Computed values

* C6H6S6 [P21/c], +0.8% uniaxial strain along [010]: rVV10 reciprocal of the direction-averaged inverse hole effective mass 3.373 m_e, E(ε) − E(0) 0.101 meV atom⁻¹, σ (uniaxial, tension positive) 0.083 GPa
* BaSb2Nb2O9 [I4/mmm]: r2SCAN+D3(BJ) reciprocal of the direction-averaged inverse hole effective mass 1.454 m_e, median optical excitation energy 6.077 eV